DFT-r2SCAN gives a freestanding 3.06-nm-thick (111)-oriented thin film of nickel monoaluminide (Pm-3m) (37 atomic layers thick, Al-terminated top and bottom, current in the [10-1] direction at 300 K, site-projected within atomic spheres) a fraction of the ballistic conductance carried by layer 7 from the top (Al) of 0.5 %, a fraction of the ballistic conductance carried by layer 8 from the top (Ni) of 4.9 %, a fraction of the ballistic conductance carried by layer 9 from the top (Al) of 0.5 %, a fraction of the ballistic conductance carried by layer 10 from the top (Ni) of 4.9 %, a fraction of the ballistic conductance carried by layer 11 from the top (Al) of 0.5 % and a fraction of the ballistic conductance carried by layer 12 from the top (Ni) of 5.4 %.

DFT-r2SCAN predicts that a freestanding 1.13-nm-thick (110)-oriented thin film of moly disilicide (I4/mmm) (5-atomic-layer slab, ordered F adsorption on the top side at 5.6 × 10¹⁴ atoms/cm², conduction along [1-1-1] at 300 K, site-projected within atomic spheres) has a ballistic conductance fraction on the F adatoms of 1.7 %, a ballistic conductance projected onto layer 1 from the top (Mo + Si), normalized to the total of 40.0 %, a ballistic conductance projected onto layer 2 from the top (Mo + Si), normalized to the total of 7.5 %, a ballistic conductance projected onto layer 3 from the top (Mo + Si), normalized to the total of 6.1 %, a ballistic conductance projected onto layer 4 from the top (Mo + Si), normalized to the total of 5.0 % and a ballistic conductance projected onto layer 5 from the top (Mo + Si), normalized to the total of 39.7 %.

DFT-r2SCAN gives a free-standing 1.82 nm thick (111) film of IrAl (Pm-3m) (21 atomic layers, both faces Al-terminated, 300 K, current along [10-1], by projection on atomic spheres) a fraction of the ballistic conductance carried by layer 1 from the top (Al) of 2.3 %, a fraction of the ballistic conductance carried by layer 2 from the top (Ir) of 15.4 %, a fraction of the ballistic conductance carried by layer 3 from the top (Al) of 1.3 %, a fraction of the ballistic conductance carried by layer 4 from the top (Ir) of 8.8 %, a fraction of the ballistic conductance carried by layer 5 from the top (Al) of 0.4 % and a fraction of the ballistic conductance carried by layer 6 from the top (Ir) of 8.0 %.

DFT-r2SCAN gives a freestanding 3.01-nm-thick (100)-oriented thin film of wolfram (Im-3m) (decomposed using atomic-sphere projections, conduction along [001] at 300 K, film of 19 atomic planes) a proportion of the total ballistic conductance G_bal in atomic plane 7, counting from the top of 3.3 %, a proportion of the total ballistic conductance G_bal in atomic plane 8, counting from the top of 4.6 %, a proportion of the total ballistic conductance G_bal in atomic plane 9, counting from the top of 3.2 % and a proportion of the total ballistic conductance G_bal in atomic plane 10, counting from the top of 4.9 %.

DFT-r2SCAN gives a freestanding 0.77-nm-thick (100)-oriented thin film of iridium (Fm-3m) (4-atomic-layer slab, ordered F adsorption on the top side at 6.7 × 10¹⁴ atoms/cm², conduction along [011] at 300 K, site-projected within atomic spheres) a ballistic conductance fraction on the F adatoms of 1.2 %, a proportion of the total ballistic conductance G_bal in atomic plane 1, counting from the top of 26.9 %, a proportion of the total ballistic conductance G_bal in atomic plane 2, counting from the top of 19.8 %, a proportion of the total ballistic conductance G_bal in atomic plane 3, counting from the top of 21.2 % and a proportion of the total ballistic conductance G_bal in atomic plane 4, counting from the top of 30.9 %.

DFT-r2SCAN predicts that a freestanding 0.37-nm-thick (10-10)-oriented thin film of niobium disilicide (P6_222) (5-layer slab, Si-terminated on both sides, outermost Si–Si interlayer spacing 0.66 Å before relaxation, transport along [1-210] at 300 K, projected onto atomic spheres) has a fraction of the ballistic conductance carried by layer 1 from the top (Si) of 8.0 %, a fraction of the ballistic conductance carried by layer 2 from the top (Si) of 3.3 %, a fraction of the ballistic conductance carried by layer 3 from the top (Nb) of 78.7 %, a fraction of the ballistic conductance carried by layer 4 from the top (Si) of 3.0 % and a fraction of the ballistic conductance carried by layer 5 from the top (Si) of 7.0 %.

DFT-r2SCAN predicts that a free-standing 1.13 nm thick (11-20) film of MoP (P-6m2) (7 atomic layers, 300 K, current along [0001], by projection on atomic spheres) (remark: magnetic here, unlike the bulk, perhaps spuriously; functionals differ widely on its moments) has a ballistic conductance projected onto layer 1 from the top (Mo + P), normalized to the total of 17.3 %, a ballistic conductance projected onto layer 2 from the top (Mo + P), normalized to the total of 12.6 %, a ballistic conductance projected onto layer 3 from the top (Mo + P), normalized to the total of 13.1 % and a ballistic conductance projected onto layer 4 from the top (Mo + P), normalized to the total of 13.9 %.

DFT-r2SCAN gives a freestanding 2.97-nm-thick (101)-oriented thin film of tungsten silicide (I4/mmm) (30 atomic planes, both surfaces ending in Si 0.99 Å above the adjacent W plane as cut, current in the [010] direction at 300 K, from atomic-sphere projections) a fraction of the ballistic conductance carried by layer 7 from the top (Si) of 0.5 %, a fraction of the ballistic conductance carried by layer 8 from the top (W) of 5.0 %, a fraction of the ballistic conductance carried by layer 9 from the top (Si) of 0.4 %, a fraction of the ballistic conductance carried by layer 10 from the top (Si) of 0.4 %, a fraction of the ballistic conductance carried by layer 11 from the top (W) of 3.8 % and a fraction of the ballistic conductance carried by layer 12 from the top (Si) of 0.3 %.